Calculated properties

[r2SCAN+rVV10] IPbTe4Tl3Zr in P4_1: V/N = 34.8 A^3/atom